First-principles data

HISS+SOC gives the (110) facet of Y2SbTe in P4/mmm, tetragonal (film 15.3 angstroms in thickness) a work function Φ of 3.1 eV. vdW-DF-cx predicts that the (110) facet of Sc-Ni-Sn compound ScNiSn in F-43m, cubic (film 4.3 angstroms in thickness) has a work function Φ of 3.9 eV. DFT (PBEsol) predicts that a (010) surface slab of nickel gallium phosphide Ni2GaP (~8 Å thick, indexed on the ordered crystal's axes, outermost P replaced by As) has a work function Φ of 4.8 eV. vdW-DF2 gives the (110) facet of Pd-Au-Zn compound Pd3AuZn4 in P4/mmm, tetragonal (film 8.2 angstroms in thickness) a work function Φ of 4.5 eV. WC gives a (100) film of Ta4W (about 7 Å thick ({210} on the underlying cubic axes), with Mo for the outermost Ta) a work function Φ of 4.2 eV. r2SCAN+SOC predicts that the (110) facet of FeB-type zirconium monosilicide (film 5.0 angstroms in thickness) has a work function Φ of 4.2 eV. r2SCAN+rVV10 predicts that the (001) facet of V-Cr-Pt compound VCr2Pt8 in Immm, orthorhombic (film 5.8 angstroms in thickness) has a work function Φ of 5.1 eV. DFT (PBEsol) predicts that a (001) surface slab of Y-Ir compound Y5Ir2 (thickness ~7 Å, Ru replacing the outermost Ir atoms) has a work function Φ of 3.3 eV. r2SCAN meta-GGA gives the (100) surface of WNiAl in Cmmm (8.1 Å film) a work function Φ of 4.5 eV. DFT (PBEsol) predicts that the (100) facet of Sr-Rh-Sn compound SrRhSn in P4/nmm, tetragonal (film 13.4 angstroms in thickness) has a work function Φ of 3.2 eV. HSE06 hybrid DFT predicts that the (100) facet of Sr-Ag-Ga compound SrAg3Ga in I4mm, tetragonal (film 4.7 angstroms in thickness) has a work function Φ of 3.3 eV. DFT-LDA predicts that a sheet of Co2NiTe6 in P-31m (2 layers) has a work function Φ of 4.9 eV. DFT-LDA gives the (100) surface of MnAu2Ag in I-4m2 (8.0 Å film) a work function Φ of 4.9 eV. optB86b-vdW predicts that the (001) facet of Mg-Bi compound Mg8Bi in I4/mmm, tetragonal (film 8.9 angstroms in thickness) has a work function Φ of 3.9 eV. r2SCAN meta-GGA predicts that the (10-10) facet of Mg-Y-Pd-Cu compound Mg3Y3PdCu2 in P-62m, hexagonal (film 12.8 angstroms in thickness) has a work function Φ of 3.1 eV. DFT (PBEsol) gives the (100) surface of Sr2Ca2Bi2S in I4/mmm (12.9 Å film) a work function Φ of 3.2 eV. HSE06 hybrid DFT gives the (100) facet of zirconium tantalum germanide Zr2Ta3Ge4 in P2_1/c, monoclinic (film 13.0 angstroms in thickness) a work function Φ of 4.6 eV. r2SCAN meta-GGA gives the (110) surface of Co4Pt5Ni in P4/mmm (5.7 Å film) a work function Φ of 5.1 eV. SOGGA predicts that the (001) facet of Y-Co-Al compound YCoAl2 in Cmcm, orthorhombic (film 10.5 angstroms in thickness) has a work function Φ of 4.0 eV. r2SCAN meta-GGA gives the (10-10) surface of Mg3Ir2CuIn3 in P-62m (13.2 Å film) a work function Φ of 4.1 eV. HSE06 hybrid DFT gives the (100) facet of zirconium tantalum nitride ZrTa2N in P4/nmm, tetragonal (film 9.9 angstroms in thickness) a work function Φ of 3.5 eV. HISS predicts that the (001) facet of Mn-Co-Pt-Ni compound MnCoPt2Ni2 in P2/m, monoclinic (film 6.3 angstroms in thickness) has a work function Φ of 4.6 eV. SOGGA gives the (001) facet of cadmium oxide (CdO) in Fm-3m, cubic (film 7.1 angstroms in thickness) (remark: doubtful) a work function Φ of 4.9 eV. HISS gives the (110) facet of Cu-In compound Cu8In in I4/mmm, tetragonal (film 11.0 angstroms in thickness) a work function Φ of 4.2 eV.